Calculated properties

1. intermetallic CoNi$_4$Al$_3$ (No. 65): r2SCAN (remark: doubtful: it includes the strain energy of another functional's geometry) energy of mixing ΔE$_{mix}$ (reference states: Co$_5$Al$_3$ and Ni$_5$Al$_3$, both in space group Cmmm) 49.31 meV atom⁻¹
2. Co2Ni3Al3 (Amm2): PBEsol (remark: doubtful: the cell and its end members may not have kept one structure) energy of mixing ΔE$_{mix}$ (reference states: Co$_5$Al$_3$ and Ni$_5$Al$_3$, both in space group Cmmm) 26.07 meV atom⁻¹